Computed values

crystal, case, functional, remark, lg(k/s⁻¹) per bond from Eyring theory in pure H2O at 80 °C, lg(k/s⁻¹) per bond from Eyring theory in pure H2O at 160 °C
the aqueous cleavage of the Ga-As bond of Ga(OH)2(H2O)-AsH2 (a cluster model of GaAs) by water, "4 further explicit waters, in pure water, hydrolysis", r²SCAN-D4/SMD//B3LYP-D4, "this method missed its lab check; the change with temperature is unreliable; the metal has fewer neighbors than in many solids, so may react far more easily than its film; the metal may hold too few waters; ωB97M-V's barriers on metals are below measured ones", 2.5, 3.3